TlCsI3 in Pm-3m; SevenNet-0 (machine-learned potential); softest optical mode frequency at q = 0 (negative if unstable): -30.42 1/cm
Al<sub>2</sub>Au<sub>2</sub>Th in P4/nmm, -0.75% (110) biaxial strain; PBEsol; softest optical mode frequency at q = 0 (negative if unstable): 52.50 1/cm
Zn<sub>2</sub>CdCuO<sub>4</sub> in P3m1; PET-OMat-S (machine-learned potential); softest optical mode frequency at q = 0 (negative if unstable): 46.42 1/cm
In2GaSb3 in P3m1; PBE; softest optical mode frequency at q = 0 (negative if unstable): 31.00 1/cm
rutile tin(IV) oxide, +1% (110) biaxial strain; r²SCAN; softest optical mode frequency at q = 0 (negative if unstable): 130.2 1/cm
Al<sub>2</sub>BiScO<sub>6</sub> in R3, +1.6% uniaxial deformation along [0001], cell otherwise fixed; PBE; softest optical mode frequency at q = 0 (negative if unstable): 129.2 1/cm; average ε<sub>∞</sub>: 5.193; static refractive index n(0) averaged over directions: 2.279; birefringence n<sub>∥</sub> − n<sub>⊥</sub> relative to the optic axis: -0.025
ZnPb<sub>3</sub>O<sub>4</sub> in P4/mmm; rVV10; softest optical mode frequency at q = 0 (negative if unstable): -233.9 1/cm
cubic LaAlO3 in Pm-3m, +1.5% biaxial strain in the (001) plane; MACE-MPA-0+D3(BJ) (machine-learned potential); softest optical mode frequency at q = 0 (negative if unstable): 121.2 1/cm